{"formula": "aqueous cleavage of the Si-O bond of Si(OSiH3)2(CH3)-OSiH3 (a cluster model of a low-k organosilicate) by water (helped by acetic acid)", "case": "extra explicit waters: 3, etchant: 1 M, mechanism: associative, path: alternative to the lowest found", "xc": "PBE0-D3(BJ)/SMD//B3LYP-D4", "remark": "this method missed its lab check", "largest free energy barrier at 25 °C measured from the reactants or any preceding minimum [kJ mol⁻¹]": 100.9}
{"formula": "OH-terminated 4H-SiC(0001) (one OH per surface Si atom)", "case": "band of the Si-O stretch of OH bonded to Si (the lower in wavenumber of 2 such; 10 modes per cell) at the reacting site before the step O-H* + HfCl4 → O-HfCl3* + HCl, supercell cross-section 1.0 nm²", "xc": "r2SCAN+rVV10", "remark": "an idealized termination", "avg. bond length (stretching bonds) [Å]": 1.654, "interatomic force constant along the bond axis, from the Cartesian Hessian [eV/Å²]": 23.5}
{"formula": "amorphous InGaZnO_x (In/Ga/Zn molar ratio 1/1/2)", "case": "O atom (bonded to 1 In, 1 Ga and 1 Zn; 3.41 Å from the defect) at an O vacancy holding two H (charge +2; as one H on metal and a hydroxyl; the missing O was bonded to 1 Ga and 2 Zn; nearest metals Ga at 1.9 Å, Zn at 2.0 Å, Zn at 2.5 Å, Ga at 3.3 Å and Zn at 3.4 Å)", "xc": "LAK on r2SCAN geometries", "remark": "such values missed their lab check; a learned potential made the glass; the sign means little, as η is near 1", "¹⁷O C_Q [MHz]": 4.28}
{"formula": "Ge(111):H (1 H per top Ge)", "case": "etch step (*Ge)SiHCl2 + HF(g) → *GeH + SiHCl2F(g) (HF breaking the last Si-Ge back bond), supercell cross-section 1.25 nm²", "xc": "RPBE//r2SCAN+rVV10", "remark": "not checked against measurements", "adsorption energy E_ads before reaction (negative = exothermic) [eV]": -0.02, "ΔE (separated reactants → separated products) [eV]": -1.25, "reaction energy before product desorption (relative to isolated reactants) [eV]": -1.06, "desorption energy E_des of the volatile product [eV]": -0.19}